Computed values

| Formula | Symmetry | Case | Method | Remark | Result |
|---|---|---|---|---|---|
| Ga2S2Te | I4_1md | neutral S monovacancy (V_S), 30 atoms per supercell | HSE06@PBE | - | computed widest gap near the Fermi level 2.202 eV; computed gap between filled and empty levels 2.202 eV |
| InSbSe3 | R3m | ultrathin sheet, 1-layer | vdW-DF-cx | doubtful | ionization potential 5.4 eV |
| PbCl2-type BaI2 | - | (001) facet, 5.3-Å-thick slab | PBEsol | - | mean distance to the nearest neighbour 3.425 Å; distance between the film's outermost nuclei 3.434 Å; shortest distance between two atoms 3.425 Å |
| TaMo2CrN4 | P-6m2 | neutral Ta vacancy, 32-atom cell | TPSS | doubtful: the average over energy may be far from the value at the Fermi level itself, and can even change the other way | density of states within about 0.4 eV of the Fermi level 0.562 states/eV per atom |
| KLaC2O6 | Pmn2_1 | (100) facet, 5.1-Å-thick slab | PBE+D3(BJ) | - | ionization potential 5.8 eV |
| C11b TaNi2 | - | (110) facet, 9.0-Å-thick slab | PBE | - | work function 4.7 eV |
| alpha-CdSO4 | Pmn2_1 | (100) facet, 6.6-Å-thick slab | r2SCAN+D4 | - | ionization potential 8.0 eV |
| LiZn3 | P6_3/mmc | (0001) facet, 6.6-Å-thick slab | PBEsol | - | work function 4.2 eV |